With r2SCAN meta-GGA, we obtain for MgBe2S3 (Cc) a theoretical energy gap of 3.62 eV.
Calculations on NaCuC2 (P4/mmm) with HSE06 hybrid DFT yield a min. optical phonon freq. at Γ (imag. as negative) of 98.46 cm^-1.
Calculations on MgBe2SeS2 (Cc) (ε_[001] = -1.2%, uniaxial) with HSE06 hybrid DFT yield a min. optical phonon freq. at Γ (imag. as negative) of 93.94 cm^-1.
With DFT (PBEsol), we obtain for Zn2Cd5Te7 (Imm2) an atomic volume of 32.3 Å³/atom.